Calculated properties

When a neutral Ba interstitial in Ba5Ge2Bi (space group I4/mcm) (32-atom cell, from the pure elements) is calculated with HSE06 (remark: doubtful: it includes the strain energy of another functional's geometry), the formation enthalpy is 2.08 eV.
When a (100) film of Y2Pd2In (about 8 Å thick, with Ge for the outermost Pd) is calculated with PBEsol+DMFT, the calculated electronic band gap is 0.00 eV.
We ran PBEsol on Hf₅C₄N (space group Immm) and found that its electronic density of states near the Fermi level (within about 0.2 eV) is 0.152 states/eV per atom, its isotropic shear modulus μ (Hill approximation) is 203.2 GPa, its modulus of elasticity (Hill average) is 482.1 GPa, its Poisson's ratio (Voigt–Reuss–Hill average) is 0.186, its polycrystalline longitudinal elastic wave velocity vl is 6.337 km/s and its polycrystalline shear wave velocity is 3.936 km/s.
When the Sb_Ge defect in La₃GeS₂ (space group P-3m1) (substitution level 1/4) is calculated with PBEsol, the energy of substitution is -0.81 eV.
We ran PBEsol on Fe₂Ge (iron germanide) (space group I4/mmm) and found that its E_f is -0.07 eV atom⁻¹.
We ran rev-vdW-DF2 on a (001) slab of intermetallic Ti₃Rh (space group Cmcm) (thickness t = 13.1 Å) and found that its work function is 4.36 eV.
When the neutral V_Ge defect (site 3 of 7) in Sn₃Ge₇ (tin germanide) (space group Imm2) (Sn-rich environment, 30 atoms per supercell) is calculated with PBEsol, the formation enthalpy is 2.15 eV.
We ran HSE06 on the (100) surface of alpha-TeO2 (space group P41212) (12.1 Å film) and found that its E_vac − E_VBM is 6.43 eV.
When the Zn_Pt defect (next to 4 Pt and 8 Ti) in intermetallic Ti₅Pt₃ (space group Cmmm) (substitution level 1/12) is calculated with r2SCAN+rVV10, the energy of substitution is 1.31 eV.
We ran mBEEF on a (100) slab of HfWSi (hafnium tungsten silicide) (space group Pnma) (thickness t = 13.8 Å) (remark: doubtful: it includes the strain energy of another functional's geometry) and found that its surface energy σ is 3.15 J/m2.
When the (10-11) surface of Ti6Co7 (space group R-3m) (4.0 Å film) is calculated with r²SCAN (remark: doubtful), the surface energy σ is 2.53 J/m2.
We ran r²SCAN on a neutral In vacancy (12-fold site) in Y5RuIn4 (space group P4/mmm) (40-atom cell) (remark: doubtful: the result may have an error that comes from the set-up or the analysis) and found that its avg. 1NN radial relaxation around the defect (+ outward, − inward) is -0.052 Å.